First-principles data

crystal; system; theory; remark; effective activation Gibbs energy at 25 °C (maximum rise above the lowest preceding minimum, reactants included) [kJ mol⁻¹]; log10 of the Eyring rate constant per bond (s⁻¹) at 25 °C and 1 M preassociated etchant
Si–O bond scission in Si(CH₃)₂(OH)–OSi(OH)₃ (low-k SiCOH cluster model) by H₃PO₄ together with H₃O⁺ in water; 3 further explicit waters, etchant at 1 mol/L, its parts already together, associative path; PBE0-D3(BJ)/SMD//B3LYP-D4; this method missed its lab check; 95.9; -4.0